First-principles data

| Crystal | Space group | Method | Single-crystal elastic constant C11 [GPa] | Single-crystal elastic constant C12 [GPa] | Single-crystal elastic constant C13 [GPa] | Single-crystal elastic constant C33 [GPa] | Single-crystal elastic constant C44 [GPa] | Single-crystal elastic constant C66 [GPa] |
|---|---|---|---|---|---|---|---|---|
| ScZrP2 | #123 | r2SCAN | 222 | 105 | 41.4 | 292 | 61.0 | 122 |